With r2SCAN, we obtain for a neutral vacant Zr site (Vac_Zr) in ZrTi3O8 (space group Cm, monoclinic) (48 atoms/cell) a largest spin moment on one atom of 0.561 μB.

Calculations on the (11-20) surface of CoNiSi4 (space group R-3m) (7.5 Å film) with PBEsol yield a surface energy of 1.77 J/m².

With r2SCAN, we obtain for Y-site Hf (Hf_Y) in AlB2-type YB2 (1 out of 8) a lattice constant a of 3.281 Å, a lattice constant c of 3.807 Å, a mean distance from the doped site to its 12 nearest neighbours of 2.628 Å and a change in volume per atom of -2.620 %.

Calculations on the (100) surface of VPtNi (space group Imm2) (6.6 Å film) with PBEsol yield a surface energy of 2.77 J/m².

With PBE, we obtain for the (11-20) facet of Cd5S3Se2 (space group R3m, rhombohedral) (4.3 Å thin film) a mean distance to the nearest neighbour of 2.512 Å, a distance between the film's outermost nuclei of 2.765 Å and a shortest distance between two atoms of 2.481 Å.

Calculations on the (110) facet of MoGeSi (space group I4mm, tetragonal) (11.6 Å thin film) with PBE yield a density of states within about 0.2 eV of the Fermi level of 0.580 states/eV per atom.

With r2SCAN, we obtain for a neutral Y vacancy in YSc2InN4 (space group I4/mmm) (32-atom cell) a net spin moment of the cell of 3 μB and a largest spin moment on one atom of 0.329 μB.

Calculations on the (11-20) facet of AlB2-type MgB2 (space group P6/mmm, hexagonal) (4.6 Å thin film) with PBE yield a work function of 4.29 eV.

With PBEsol, we obtain for a neutral H interstitial (H_i) in A15 Nb3Pb (32-atom host supercell, Pb-rich regime) a defect formation energy of -0.36 eV.

With revPBE, we obtain for the (110) surface of MnCoPd2 (space group Pmmm) (4.4 Å film) a density of states within about 0.2 eV of the Fermi level of 0.974 states/eV per atom, a spin polarisation near the Fermi level of -60.06 % and a largest spin moment on one atom of 3.995 μB.

Calculations on the (110) facet of double perovskite Ba2YTaO6 (space group Fm-3m, cubic) (8.9 Å thin film) with PBEsol yield an ionization potential of 5.34 eV.

With RPBE, we obtain for the (110) facet of NaAgO (space group F-43m, cubic) (9.9 Å thin film) a work function of 3.25 eV.

Calculations on WMo3N4 (space group P-6m2, hexagonal) with revPBE yield a density of states within about 0.4 eV of the Fermi level of 0.388 states/eV per atom.

Calculations on Si6C5Sn (space group Pmm2, orthorhombic) with MACE-MPA-0 (machine-learned potential) yield a volume of 12.4 Å³ per atom.

With PBE, we obtain for a neutral Ge interstitial (Ge_i) in SiGe7 (space group Cm, monoclinic) (32 atoms/cell) a largest shift of a host atom of 0.162 Å.

Calculations on PtPdNi2Si2Ge2 (space group Pm, monoclinic) with PBEsol yield a density of states within about 0.4 eV of the Fermi level of 0.269 states/eV per atom and an energy of mixing from PtPdNi2Si4 and PtPdNi2Ge4 in the Pm structure of 24.06 meV/atom.

Calculations on Sr-site Pb (Pb_Sr) in tetragonal SrHfO3 (space group I4/mcm, tetragonal) (1 out of 8) with PBE yield a lattice constant a of 5.795 Å, a lattice constant c of 8.353 Å, a mean distance from the doped site to its 8 nearest neighbours of 2.812 Å and a change in volume per atom of 0.240 %.

With r2SCAN+rVV10, we obtain for the (110) surface of zinc-blende InSb (space group F-43m) (7.0 Å film) an electron affinity of 4.33 eV. Measurements on it find an electron affinity of 4.59 eV (single crystal, (110) face, photoelectric threshold minus gap).

Calculations on the (100) facet of Ga3PAs2 (space group I-4m2, tetragonal) (5.9 Å thin film) with PBEsol+D3 yield a surface energy of 0.96 J/m².

With LDA, we obtain for a freestanding sheet of Mg2SiSe6S (space group R3, rhombohedral) (2 monolayers) (remark: doubtful) an ionization potential of 5.34 eV.

Calculations on Ni3In2Bi2 (space group C2/m, monoclinic) with r2SCAN yield a shortest distance between two atoms of 2.665 Å.

With PBEsol+U, we obtain for a (10-10)-oriented film of Ti2O (around 10 Å in thickness) a work function of 3.80 eV.

Calculations on the (101) facet of fct FePt (13.1 Å thin film) with PBE yield a net moment of 1.67 μB per atom.

With PBEsol, we obtain for Pb substituting for Al in Ga3AlN4 (space group Pm) (1 in 4) a lattice constant a of 5.218 Å, a lattice constant b of 3.207 Å, a lattice constant c of 5.544 Å, a mean distance from the doped site to its 4 nearest neighbours of 2.259 Å and a change in volume per atom of 4.123 %.

With PBEsol, we obtain for Ti-site Sb (Sb_Ti) in TiSiO4 (space group F-43m, cubic) (1 out of 4) (remark: doubtful) a change in volume per atom of -6.213 %.

Calculations on AlTaO4 (space group C2/m, monoclinic) with SCAN (remark: doubtful: it includes the strain energy of another functional's geometry) yield an energy of formation of -3.26 eV per atom.

With PBEsol, we obtain for Si-site Ga (Ga_Si) (site 2 of 7) in 21R-SiC (4.76% Ga doping) a lattice constant a of 3.090 Å, a lattice constant c of 53.05 Å, a mean distance from the doped site to its 4 nearest neighbours of 1.996 Å and a change in volume per atom of 0.866 %.

With PBEsol+D3, we obtain for the (001) facet of rutile-type CaBr2 (space group P4_2/mnm, tetragonal) (4.4 Å thin film) an electron affinity of 2.60 eV.

Calculations on the (11-20) surface of alpha-LiGaO2 (space group R-3m) (8.7 Å film) with WC (remark: doubtful: it includes the strain energy of another functional's geometry) yield a surface energy of 1.82 J/m².

Calculations on the (110) facet of Si2CGe (space group Pmn2_1, orthorhombic) (9.2 Å thin film) with r2SCAN yield a work function of 4.38 eV.

With PBEsol, we obtain for Si-site Sb (Sb_Si) in HfSiC2 (space group P6_3mc, hexagonal) (ε_biaxial = +0.8%, strain plane (0001) in the ordered-cell basis, doping level 1/8) a lattice constant a of 3.369 Å, a lattice constant c of 10.83 Å, a mean distance from the doped site to its 4 nearest neighbours of 2.158 Å and a change in volume per atom of 1.743 %.

With PBE, we obtain for a freestanding sheet of SnGeS2Te2 a mean distance to the nearest neighbour of 2.622 Å, a height between the outermost atoms of 3.843 Å, a lattice constant a of 3.679 Å, a lattice constant b of 13.36 Å and a mean distance from Te to its 3 nearest neighbours of 2.879 Å.